Simulation summary

DFT (r2SCAN) run on C5 Mo1 Si3 W1 (Cm) finished: average distance between W and its 4 nearest neighbours = 2.054 Å, average distance between Mo and its 4 nearest neighbours = 2.067 Å
DFT (r2SCAN) run on Ag1 Pd1 Zr1 (P4/nmm), W_Zr center, 1 of 8 replaced (remark: doubtful) finished: substitutional energy = 1.31 eV
DFT-PBEsol run on ordered Cd0.625Zn0.375S0.875Se0.125 (P3m1), V_Cd× center (site 3 of 5), 48-atom simulation cell finished: calculated widest band gap in the vicinity of the Fermi level = 0.891 eV, calculated energy gap between occupied and unoccupied states = 0.000 eV
r²SCAN+D3(BJ)-ATM run on C3 N2 Ti8 (C2/m), (110) surface plane, 10.2 Å thick layer finished: γ_surf = 2.80 J m-2
hybrid DFT (HSE06) run on anti-K2NiF4-type Ca4Bi2O, V_Ca× center (14-fold site), 35-atom cell, μ_i = μ_i(pure element) (remark: doubtful: it includes the strain energy of another functional's geometry) finished: E_f = 3.76 eV
hybrid DFT (HSE06) run on Cr1 Mg2 Mn3 S8 (R-3m), As_S center (next to 1 Mg and 3 Mn), 1 of 16 replaced (remark: doubtful: it includes the strain energy of another functional's geometry) finished: substitutional energy = 1.32 eV
DFT (r2SCAN) run on Al4 Cu1 Ti5 (P4/mmm) finished: density of states N(E) averaged over approximately E_F ± 0.2 eV = 0.808 states/eV per atom, polycrystalline shear modulus in the Voigt-Reuss-Hill approximation = 72.11 GPa, VRH Young's modulus = 181.2 GPa, elastic constant C11 = 201.6 GPa, elastic constant C12 = 73.23 GPa, elastic constant C13 = 95.63 GPa
PET-OMat-S+D3(BJ) (machine-learned potential) run on Ag1 Au2 Cs1 Se2 (C2/m), V_Au× center, 36-atom cell, μ_i = μ_i(pure element) (remark: doubtful: it relaxed to a cell whose proportions differ from the given one's by over 8%) finished: E_f = 0.68 eV
rev-vdW-DF2 run on Pd3 Si4 Y2 Zn1 (P-4m2) finished: density of states N(E) averaged over approximately E_F ± 0.4 eV = 0.338 states/eV per atom
DFT-PBEsol run on Cr1 Pd1 Pt2 (P4/mmm) finished: density of states N(E) averaged over approximately E_F ± 0.4 eV = 1.131 states/eV per atom, spin polarization ratio near the Fermi energy = 56.96 %, maximum local spin moment = 2.659 μ_B
DFT (r2SCAN) run on Ba4 F10 Sn1 (I4/m) (remark: doubtful) finished: hole effective mass (harmonic mean over directions) = 5.551 m_e
MACE-MPA-0 (machine-learned potential) run on Ta2CuCo3Al3 (Amm2) finished: polycrystalline shear modulus in the Voigt-Reuss-Hill approximation = 61.74 GPa, VRH Young's modulus = 165.6 GPa, frequency of the highest optical mode at Γ in the computed cell = 329.3 1/cm, Poisson's ratio ν_H in the Hill approximation = 0.341, polycrystalline P-wave velocity = 5.264 km s⁻¹, polycrystalline transverse sound velocity = 2.584 km s⁻¹
DFT (r2SCAN) run on Cd1 Pb1 S2 (P4/mmm) finished: calculated VBM–CBM gap = 0.00 eV
TM run on bixbyite indium oxide, Ru_In center (site 1 of 2), 1 of 16 replaced (remark: doubtful: it includes the strain energy of another functional's geometry) finished: substitutional energy = 2.90 eV
PET-OMAD-S (machine-learned potential) run on As2 Ba1 Ge1 Sr1 (P21) finished: bulk elastic modulus = 37 GPa
DFT-PBEsol run on Nb1 Ru5 Ti4 (P4/mmm), (110) surface plane, 4.3 Å thick layer finished: WF = 4.46 eV